First-principles data

crystal & space group & system & functional & remark & result \\
\hline
Ba2H2BrCl3 & Pm & - & GGA-PBEsol & - & B_0 32 GPa \\
YRhPO & P4/nmm & - & MACE-MPA-0 (machine-learned potential) & without LO-TO splitting & top zone-centre optical mode 446 cm^-1 \\
intermetallic NiZn13 & C2/m & (100) surface plane, 10.4 Å film & HISS & - & near-Fermi-level density of states (DOS, window half-width ≈ 0.2 eV) 0.217 states/eV per atom \\
vanadium cobalt antimonide V4Co5Sb5 & I-4 & Zr replacing vanadium, 1 in 8 & HSE06 hybrid DFT & - & energy of substitution -0.25 eV \\
intermetallic MnPd5Ni6 & Pmm2 & - & r2SCAN meta-GGA & - & net magnetic moment μ 0.83 μ_B/atom \\
NiS6F2 & P-1 & - & rev-vdW-DF2 & - & lattice constant b 6.844 Å; unit-cell edge length c 6.854 Å; crystal density 2.865 g/cm^3; mean nearest-neighbour distance 1.980 Å; mean nearest-neighbour (NN) distance of sulfur for a coordination number of 2 2.107 Å \\
AgS2 & Pa-3 & (001) surface, 9.2 Å film & GGA-PBEsol & - & surface energy per unit area 0.32 J/m^2 \\
InRhO3 & Pnma & (100) surface, 10.8 Å film & HSE06 hybrid DFT & - & ionization potential (IP) 6.02 eV \\
SiSn & Fmmm & - & DFT-LDA & - & near-Fermi-level density of states (DOS, window half-width ≈ 0.4 eV) 0.142 states/eV per atom \\
NiAs-type IrSn & P63/mmc & - & SOGGA & - & calculated band gap 0.00 eV \\
intermetallic Rb3KZn2Sn2 & Pm & Cs replacing Rb (site 3 of 3), 1 in 12 & r2SCAN meta-GGA & - & energy of substitution -0.03 eV \\
magnesium beryllium cadmium telluride Mg2BeCd3Te6 & P3m1 & neutral Te-on-Be antisite defect, 48-atom cell & DD-RSH-CAM & doubtful & calculated largest spacing between adjacent energy levels near the Fermi level 0.932 eV; calculated HOMO-LUMO energy gap ΔE_HL 0.932 eV \\